formula  symmetry  case  theory  remark  result
OH-terminated amorphous SiO<sub>2</sub> (4.1 OH nm⁻²)  -  reaction O-H* + Ru(EtCp)(NC4H4) → O-Ru(EtCp)* + pyrrole (Ru(EtCp)(NC4H4) = (ethylcyclopentadienyl)(pyrrolyl)ruthenium) at a full inhibitor layer of acetic acid (bound by AcOH + OH* → C2H3O2* + H2O; 3.4 per nm²), A = 1.45 nm² per cell  r²SCAN+rVV10  not checked against measurements; one patch of a glass that a learned potential made; the slab has a lower form  energy change of reaction from isolated reactants to adsorbed products 0.54 eV
0.25 ML O(hcp)/Ru(0001)-(2×2)  -  C atom (in C2H6N; bonded to 3 H and N; C-N 1.47 Å) of the adsorbed product of the step Hf(NMe2)4 → Hf(NMe2)3* + NMe2*, adsorbate coverage of 0.99 per nm²  PBEsol ΔSCF on r²SCAN+rVV10 geometries  its lab check passed, but had no case like this; the product may have lower forms  BE(C 1s) relative to the Fermi edge with single-line experimental calibration 285.21 eV
S-for-Se substitution in a freestanding 1T-phase SnSe<sub>2</sub> monolayer  -  -  r²SCAN+rVV10  -  equilibrium charge state at midgap 0.00 e
amorphous Si<sub>3</sub>N<sub>4</sub> surface with 4.3 NH<sub>2</sub> nm⁻² and 4.3 NH nm⁻²  -  reaction N-H* + Ru(EtCp)2 → N-Ru(EtCp)* + EtCpH (Ru(EtCp)2 = bis(ethylcyclopentadienyl)ruthenium) at a full inhibitor layer of pivalic acid (bound by tBuCOOH + NH2* → C5H9O2* + NH3; 3.4 per nm²), less one molecule per cell,, A = 1.16 nm² per cell  r²SCAN+rVV10  one patch of a glass that a learned potential made; the slab has a lower form  Bader charge of the reacting N atom at the transition state -1.59 e; Bader charge of the reacting H atom at the transition state 0.34 e; Bader charge of the reacting Ru atom at the transition state 0.77 e; Bader charge of the reacting C atom at the transition state -0.13 e
Mn at the Σ5 (310)[001] symmetric tilt grain boundary in fcc Cu  -  substitutional at Cu site, 2.47 solute atoms/nm²  LDA + Landauer transport  the same calculation in r2SCAN missed its lab check on pure metals' clean boundaries; the functionals differ widely on the added resistance; what a magnetic solute adds depends strongly on the functional; may not be converged  Δγ<sub>GB</sub> (specific resistance change from the clean GB) 0.075 fΩ m²; area-normalized resistance 0.223 fΩ m²; R̄ 20.4 %; Landauer conductance per unit area 0.9142 ×10¹⁵ S/m²
InGaZnO<sub>4</sub>  P2/m  N incorporated on the O sublattice next to N incorporated on the O sublattice, Ga and Zn ordered in rows, charge +3, spin 1/2, on the O site with 2 Ga and 2 Zn at a mean 1.99 Å and the O site with 1 Ga and 3 In at a mean 2.15 Å, about Cs symmetry, nucleus: N with 1 N at 1.18 Å and 1 In at 2.35 Å, part of the defect and with the most spin  HSE06  -  PAW-sphere p spin population of the atom 0.332 electrons
GaSb  F-43m  Ge substituting for Sb at an intrinsic stacking fault (ISF) on (111), q = -1  PBEsol on r²SCAN geometries  not checked against measurements  dopant segregation energy at the site closest to the fault plane, taken from the side of the polar fault with the lower dopant energy, negative values meaning segregation is favored 0.061 eV; minimum segregation energy over sites near the planar fault, for the side of the polar fault on which the defect has the lower energy, negative if bound to the fault 0.033 eV
8-formula-unit anatase TiO<sub>2</sub> supercell with 2 Zr substituted for Ti  -  one quasi-random supercell, fully relaxed lattice, P-1 symmetry, parent anatase axes a ≤ b, monodomain response at 0 K and fixed strain  r²SCAN+rVV10 with PBEsol's Born charges and ε∞  this method missed its lab check  smallest eigenvalue of the static dielectric tensor 23.1; intermediate principal value of the static permittivity tensor 50.1; static dielectric constant κ along the highest-permittivity principal axis 79.2
clean (-111)-oriented monoclinic HfO<sub>2</sub> surface  -  N atom (in C9H24HfN3; bonded to 2 C and Hf) of the adsorbed product of the step Hf(NEtMe)4 → Hf(NEtMe)3* + NEtMe*, adsorbate coverage of 0.76 per nm²  r²SCAN+rVV10  the product may have lower forms  d(N–C) 1.46 Å; d(N–Hf) 2.04 Å; vertical distance above the highest heavy atom of the adsorbate-free surface 2.9 Å
otherwise H-covered Si(110)  -  band of the antisymmetric Si-H stretch of SiH3 bonded to Ge (2 modes per cell) at the reacting site after the step Si2H6(g) → SiH3* + SiH3* (at two bonded surface atoms (bare Ge and bare Ge)), 1.3 nm² cell  rev-vdW-DF2  the product may have lower forms  average bond length for the stretching mode 1.498 Å
TiSi<sub>2</sub>  Cmcm  F hopping between interstitial positions  RPBE on rescaled r²SCAN geometries  not checked against measurements  diffusion barrier in the (010) plane without zero-point correction 0.38 eV; migration energy E<sub>m</sub> within the (010) plane including r2SCAN ZPE 0.36 eV
the reaction SiHF* → SiF* + H* on Mo(111)  -  -  rev-vdW-DF2  -  transition-state Si–H bond length for the bond being broken 1.81 Å; magnitude of the imaginary frequency at the transition state in the rigid-slab approximation 463 cm⁻¹; net QTAIM charge on the adsorbate in the transition state -0.80 e; ΔZPE‡ (forward) -0.05 eV